DFT results

Mo(110) surface with a 1/2 ML (2×1) oxygen overlayer in threefold sites, reacted GaEt3 (split into C4H10Ga (on O) and C2H5 (on Mo)), coverage 0.89 per nm²
functional: r²SCAN on r²SCAN+rVV10 geometries
remark: other products may be lower
work function with the adsorbate: 4.18 eV

clean (111) surface of iridium, intact adsorbed N2O, coverage 0.98 per nm²
functional: r²SCAN on r²SCAN+rVV10 geometries
remark: at best metastable, as a reacted form is lower
work function with the adsorbate: 5.92 eV

Ru(0001) slab with an ordered (2×2) overlayer of O adatoms in threefold hcp positions (¼ monolayer), intact adsorbed O3, coverage 0.99 per nm²
functional: r²SCAN on r²SCAN+rVV10 geometries
remark: at best metastable, as a reacted form is lower
work function with the adsorbate: 5.59 eV